First-principles data

| Crystal | Symmetry | Theory | Result |
|---|---|---|---|
| La2ScZn3 | P63/mmc | r²SCAN | interband ε2 (3 eV) 7.7; interband ε2 (5 eV) 8.2 |
| C2H3Cl3 | Pnma, No. 62 | r2SCAN+rVV10 | electrons per atom (filled shells, C 2p) 3.0; electrons per atom (filled shells, H 1s) 0.6; band centre from the valence band top (filled shells, H 1s) -3.71 eV; electrons per atom (filled shells, Cl 3p) 5.1; band centre from the valence band top (filled shells, Cl 3p) -1.69 eV |
| Zn5CuPd4 | P4/mmm, No. 123 | r²SCAN | resistivity times mean free path along worst axis 12.3 ×10⁻¹⁶ Ω m² |
| NiSrGe | Pnma, No. 62 | r²SCAN | states at the Fermi level 0.54 per eV per atom |